Computed values

r2SCAN with HSE06 band edges run on cubic magnesium stannide, antimony incorporated on the tin sublattice, at the allowed chemical potentials that minimize its formation energy finished: formation energy E_f of the defect with charge +1 for a Fermi level at the top of the valence band = -0.08 eV, formation energy E_f of the defect with charge 0 for a Fermi level at the top of the valence band = 0.11 eV
r2SCAN with HSE06 band edges run on monoclinic calcium titanium silicate [C2/c], titanium antisite on the calcium site, at the allowed chemical potentials that minimize its formation energy (remark: further charges may be stable) finished: formation energy for EF in the middle of the band gap = -1.22 eV
r2SCAN with HSE06 band edges run on reidite (zirconium silicate), oxygen vacancy finished: charge-state transition level (+2/0) referenced to the VBM = 3.77 eV, charge-state transition level (+2/0) under the CBM = 2.21 eV, charge-state transition level (0/−1) referenced to the VBM = 5.28 eV, charge-state transition level (0/−1) under the CBM = 0.70 eV, charge-state transition level (−1/−2) referenced to the VBM = 5.97 eV, charge-state transition level (−1/−2) under the CBM = 0.01 eV
HSE06 run on triclinic Rb4CuSi2O7 (1-21) [P-1], terminated by O (out of SiO) over Si (out of SiO) and RbO, from the bulk band edges finished: VBM depth below vacuum = 4.88 eV
r²SCAN run on triclinic ordered Hf0.875Zr0.125O2 (001) [P1], terminated by 2 O over 2 O, 2 Hf, 2 Hf, 2 O, 2 O, 2 O, 2 O and HfZr, from the bulk band edges finished: electron affinity = 3.26 eV
r2SCAN+U run on Ba2MnSbO6 [I4/mmm] finished: ΔHf = -2.50 eV atom⁻¹
r²SCAN run on cubic antiperovskite Na3OCl (210), terminated by NaCl over Na2O and, on the other side, terminated by Na2O over NaCl finished: γ_avg = 0.58 J/m^2, energy of occupied surface states above the valence band maximum = 1.00 eV, E_CBM − ESS (lowest unoccupied surface state) = 0.32 eV, average tensile surface stress (τ11 + τ22)/2 = 0.3 N/m
HSE06 run on monoclinic HfO2 [P21/c], N on O's site next to interstitial Cu (remark: the host may rearrange around N_O–Cu_i(-2)) finished: metastable charge-state transition level (−1/−2) referenced to the VBM = 4.93 eV, metastable charge-state transition level (−1/−2) under the CBM = 0.75 eV
r2SCAN with HSE06 band edges run on rhombohedral Ca2Hf7O16 [R-3], chlorine incorporated on the oxygen sublattice, Wyckoff site 18f, x = 0.01, y = 0.29, z = 0.96, optimal growth conditions for forming this defect finished: formation energy E_f of the defect with charge +1 for a Fermi level at the top of the valence band = -2.20 eV, formation energy E_f of the defect with charge -1 for a Fermi level at the top of the valence band = 6.72 eV
r²SCAN run on WC-type MoN [P-6m2], dilute B solute on N's site finished: ΔH_soln (at solute saturation) = -0.12 eV, solute misfit volume = 1.4 Å³ per solute atom
HSE06 run on bixbyite indium oxide [Ia-3], fluorine in an interstitial position paired with magnesium incorporated on the indium sublattice (remark: Mg_In–F_i(0) can rearrange into a lower defect; Mg_In–F_i can rearrange into a lower defect) finished: spin magnetic moment in the 0 charge state = 2 μB
r2SCAN+rVV10 with HSE06 band edges run on rhombohedral ordered Cd0.8Zn0.2Te [R3m], lithium incorporated on the cadmium sublattice, at (0, 0, 0.4) on Wyckoff site 3a, growth optimized to form this defect (remark: further charges may be stable) finished: formation energy E_f of the defect with charge -1 for a Fermi level at the top of the valence band = 0.89 eV